Computed values

Within r2SCAN meta-GGA, the fluorine-on-oxygen substitutional defect in InGaZnO4 (amorphous) (at an O site originally bonded to Ga at 1.86 Å, Ga at 1.90 Å, Zn at 2.06 Å, In at 2.29 Å) (remark: a learned potential made the glass; not checked against measurements; one site in one model; the ion has left its site, so it's more like an interstitial near a neutral vacancy) is found to have a transition level (+/-) below Ec of -0.83 eV.